Computed values

GGA-PBEsol run on Na2Al2As3 (P2_1/c), +2.4% equibiaxial strain in (010) finished: wavenumber of the lowest-lying optical phonon at the Brillouin zone centre (negative if imaginary) = 30.52 1/cm
GGA-PBEsol run on Au2CdZn (I4/mmm) finished: wavenumber of the lowest-lying optical phonon at the Brillouin zone centre (negative if imaginary) = 72.17 1/cm
GGA-PBEsol run on Li2I3BrF2 (I4mm) finished: wavenumber of the lowest-lying optical phonon at the Brillouin zone centre (negative if imaginary) = -260.1 1/cm
MACE-MPA-0 (machine-learned potential) run on Nb2TiGeC4 (P3m1) finished: wavenumber of the lowest-lying optical phonon at the Brillouin zone centre (negative if imaginary) = 71.80 1/cm
PET-OMat-S (machine-learned potential) run on Ta5Cr4 (I4/mmm) finished: wavenumber of the lowest-lying optical phonon at the Brillouin zone centre (negative if imaginary) = 86.47 1/cm
PET-MAD-S 1.6 (machine-learned potential) run on LiBaSrO6At (F-43m) finished: wavenumber of the lowest-lying optical phonon at the Brillouin zone centre (negative if imaginary) = 64.78 1/cm
HSE06 run on VNb (Pmm2) (remark: doubtful: it relaxed to a cell whose proportions differ from the given one's by over 8%) finished: wavenumber of the lowest-lying optical phonon at the Brillouin zone centre (negative if imaginary) = 53.16 1/cm
PET-OMAD-S (machine-learned potential) run on NaPbSb (P6_3mc) finished: wavenumber of the lowest-lying optical phonon at the Brillouin zone centre (negative if imaginary) = 39.62 1/cm
MACE-MPA-0 (machine-learned potential) run on Sc3PtMn2 (P4/mmm) finished: wavenumber of the lowest-lying optical phonon at the Brillouin zone centre (negative if imaginary) = 80.86 1/cm
GFN1-xTB (tight binding) run on Ti5C4 (I4/m) finished: wavenumber of the lowest-lying optical phonon at the Brillouin zone centre (negative if imaginary) = 200.6 1/cm
HSE06+D3(BJ) run on C6H13ClN2 (Cmc2_1) finished: wavenumber of the lowest-lying optical phonon at the Brillouin zone centre (negative if imaginary) = -58.34 1/cm
MACE-MPA-0 (machine-learned potential) run on Nb2VCr (P4/mmm) finished: wavenumber of the lowest-lying optical phonon at the Brillouin zone centre (negative if imaginary) = 119.0 1/cm
MACE-MPA-0 (machine-learned potential) run on Nb4Mo2Co7 (R3m) finished: wavenumber of the lowest-lying optical phonon at the Brillouin zone centre (negative if imaginary) = 75.91 1/cm
MACE-MPA-0+D3(BJ) (machine-learned potential) run on C4H4N6S2 (C2/c), pressurized to 2 GPa (remark: doubtful: it relaxed to a cell whose proportions differ from the given one's by over 8%) finished: wavenumber of the lowest-lying optical phonon at the Brillouin zone centre (negative if imaginary) = 28.19 1/cm
HSE06 run on Ru3MoN2 (P3m1) finished: wavenumber of the lowest-lying optical phonon at the Brillouin zone centre (negative if imaginary) = -95.34 1/cm
GGA-PBEsol run on Ga4B2As5Sb (P3m1) finished: wavenumber of the lowest-lying optical phonon at the Brillouin zone centre (negative if imaginary) = 31.82 1/cm